Computed values

| Crystal | Space group | Case | Method | Remark | Result |
|---|---|---|---|---|---|
| copper dialuminide | I4/mcm | silicon substituting for copper, theta phase, supercell of 96 atoms when defect-free | r2SCAN | not checked against measurements; the lone Si has another site of nearly the same energy | formation-energy difference E<sub>f</sub>(Si_Al) − E<sub>f</sub>(this configuration), Al-rich limit 0.03 eV |
| (101) surface of α-cristobalite SiO<sub>2</sub> with 4.9 Q³ silanols/nm² | - | band of the Si-O stretch of OH bonded to Si (mixed with the motion of the slab's own bonds; one mode per cell) at the reacting site after the step O-HfCl3* + H2 → O-HfHCl2* + HCl (earlier: HfCl4 binds at O-H and loses Cl as HCl), 1.6 nm² surface cell | PBEsol | the product may have lower forms | average bond length for the stretching mode 1.641 Å |
| rutile MgF2 | P42/mnm | interstitial C, in the growth that favours it most, with chemical potentials relative to the elements of 0 eV for C | r²SCAN with HSE06 band edges | a lower state may be missing; not checked against measurements | defect formation energy ΔH<sub>D</sub>,q (q = +1, E<sub>F</sub> = E<sub>V</sub>) 3.96 eV |
| HBr adsorbed on GaAs(110), with one OH on each top Ga and one H on each top As | - | coverage 0.74 per nm², intact | r²SCAN+rVV10 | the surface is metastable, as it has a lower form; at best metastable, as a reacted form is lower in r2SCAN+rVV10 | min. d(H···Br), H-bond with surface O-H as the donor 2.59 Å; largest change in Br-H bond length on adsorption 0.009 Å |
| amorphous mixed oxide of indium, gallium and zinc in the atomic proportions 10:1:1 | - | In atom (bonded to 6 O at 2.13 to 2.30 Å), undefected host, quenched structure no. 7 | HSE06 on r²SCAN geometries | such values missed their lab check, which had only other elements; a learned potential made the glass | C_Q (e²qQ/h) of ¹¹⁵In 221 MHz |
| a-InZnO (In:Zn = 1:1) | - | Zn atom (neighbours O at 1.92, 1.93, 1.99 and 2.10 Å; nearest metal Zn at 2.98 Å), undefected host, quenched structure no. 5 | HSE06 ΔSCF on r²SCAN geometries | not checked against measurements; a learned potential made the glass | Zn 2p core-level binding energy shift relative to the Zn average in the defect-free film -0.23 eV |
| bare wurtzite ZnO(10-10) | - | ordered monolayer of the carboxylic acid C5H10O2 (R-COOH → RCOO* + H*, R = butyl, H* on a surface anion), 4.47 molecules per nm², 3 per cell | rev-vdW-DF2 | this kind of calculation missed its lab check; such changes were mostly too negative | Φ<sub>coated</sub> − Φ<sub>uncoated</sub> (step in E<sub>vac</sub> at zero band bending) -0.62 eV |
| monoclinic HfO<sub>2</sub>(001) film on an amorphous SiO<sub>2</sub> substrate | - | O atom (bonded to 2 Hf at 1.89 to 2.01 Å with an angle of 116°; 2.7 Å from the defect's centre; 0.3 Å into the monoclinic HfO2 from the interface) at interstitial H (charge -1; 0.4 Å into the monoclinic HfO2 from the interface) in a stack | HSE06 ΔSCF | atoms' shifts narrowly missed their lab check; one small model of the interface | O 1s core-electron binding energy (CEBE) minus its mean inside the monoclinic HfO<sub>2</sub> without the defect -1.27 eV |
| bixbyite-phase In<sub>2</sub>O<sub>3</sub>(111) after hydroxylation, with 3.4 OH/nm² in bridging positions | - | C atom (in C2H6GaO; bonded to 2 H, C and Ga) of the adsorbed product of the step O-GaEt2* + H2O → O-GaEt(OH)* + C2H6 (earlier: GaEt3 binds at O-H and loses Et as C2H6), adsorbate coverage of 0.56 per nm² | r²SCAN ΔSCF on r²SCAN+rVV10 geometries | its lab check passed, but had no case like this; the product may have lower forms | C 1s BE (vs. E<sub>vac</sub> of the adsorbate-free surface, one-point calibration to experiment) 288.42 eV |
| zinc-blende gallium(III) phosphide | - | defect pair of a vacancy on the phosphorus sublattice and an interstitial hydrogen atom, charge -1, spin 1/2, about Cs symmetry, nucleus: Ga with 4 P at 2.36 to 2.37 Å, 3.96 Å from the atom with the most spin, mean of 2 alike | r²SCAN on HSE06 geometries | - | spin density integrated over the atom's Voronoi cell 0.019 electrons |
| gaseous InFCl2 | - | name: dichlorofluoroindium | binary-encounter-Bethe (BEB) theory on G0W0 levels//ωB97X-D3(BJ) | not checked against measurements | electron energy E<sub>max</sub> at peak ionization cross section 83 eV |
| ordered Ga<sub>0.25</sub>Al<sub>0.75</sub>P | P-43m | interstitial molybdenum atom, ordered phase of the alloy | HSE06 | a lower state may be missing; a further charge may be stable; this method missed its lab check | upper limit of the stable charge-state range 2 e; minimum stable charge q<sub>min</sub> 0.00 e |